Calculations on stannite Cu<sub>2</sub>MnSnSe<sub>4</sub> (+1.8% shear, axes [001] and [100]) with r2SCAN yield a computed energy gap of 0.00 eV. Measurements on unstrained Cu2MnSnSe4 (kesterite, I-4) find a band gap of 0.88 eV (direct).
With LDA, we obtain for cubic GeSiO<sub>4</sub> (F-43m, no. 216) a cell volume per atom of 18.9 Å3/atom.
Calculations on rock salt ZnO (ε<sub>biax</sub> = +1.6% in the (001) plane, all other strains zero) with GW (G0W0@LDA) yield a computed energy gap of 2.36 eV. Experiment gives unstrained ZnO (P63mc) a band gap of 3.3 eV (298 K).
With rev-vdW-DF2, we obtain for hexagonal Sn<sub>2</sub>SiC (P-6m2, no. 187) a crystallographic density D<sub>x</sub> of 4.551 g/cm3, a mean distance to the closest neighbouring atom of 2.345 Å, a unit cell dimension a of 4.062 Å, a unit cell dimension c of 7.086 Å and a mean distance between the tin site and the 3 closest atoms of 2.345 Å.
With LDA, we obtain for orthorhombic ScTaO<sub>4</sub> (Pnc2, no. 30) a m<sub>e</sub>* of 1.35 mₑ.
With PBEsol, we obtain for monoclinic Ge<sub>3</sub>Si<sub>3</sub>C (Cm, no. 8) (uniaxial strain ∥ [001]: -2%) an electronic density of states near the Fermi level (within about 0.4 eV) of 0.076 states/eV per atom.
With MACE-MPA-0 (machine-learned potential), we obtain for monoclinic PtRhCo<sub>2</sub> (P2/m, no. 10) a min. optical phonon freq. at Γ (imag. as negative) of -104.3 1/cm.
Calculations on Pb2SeSO6 (Pm) (-2% biaxial strain in the (010) plane) with PBE yield a computed energy gap of 2.96 eV.
Calculations on monoclinic HfTaC<sub>2</sub> (Cm, no. 8) (-3% isotropic strain within the (001) plane) with PBE yield a cell volume per atom of 11.3 Å3/atom.
With PBEsol+U, we obtain for orthorhombic KLaTi<sub>2</sub>O<sub>6</sub> (Pmm2, no. 25) a computed minimum vertical band gap of 2.501 eV.
With PBEsol, we obtain for rhombohedral Li<sub>8</sub>GeO<sub>6</sub> (R-3, no. 148) a unit cell dimension a of 5.331 Å, a unit cell dimension c of 14.69 Å, a crystallographic density D<sub>x</sub> of 3.089 g/cm3, a mean distance to the closest neighbouring atom of 1.916 Å, a shortest center-to-vertex distance in the Ge coordination polyhedron of 1.957 Å and a largest Ge–ligand distance in the first coordination shell of 1.957 Å.
Calculations on a two-dimensional crystal of WSeS with PBEsol (remark: doubtful) yield an E<sub>vac</sub> − E<sub>CBM</sub> of 3.29 eV.
Calculations on TiTaW2Co12 (Amm2) (-1.5% biaxial strain in the (001) plane) with PBEsol yield a cell volume per atom of 11.0 Å3/atom.
With r2SCAN, we obtain for orthorhombic Si<sub>7</sub>Ge<sub>3</sub>Sn<sub>4</sub> (Imm2, no. 44) a formation energy of 0.12 eV per atom.
With PET-MAD-S 1.6 (machine-learned potential), we obtain for tetragonal ThPt<sub>2</sub>Si<sub>2</sub> (I4/mmm, no. 139) (-3.6% isotropic strain within the (100) plane) a strain-induced change in total energy of 40.26 meV atom⁻¹ and a half-trace of the in-plane stress tensor (compression negative) of -10.51 GPa.
Calculations on trigonal CdZnTe<sub>2</sub> (P3m1, no. 156) (uniaxial strain ∥ [11-20]: -3%) with MACE-MPA-0 (machine-learned potential) yield a min. optical phonon freq. at Γ (imag. as negative) of 33.89 1/cm.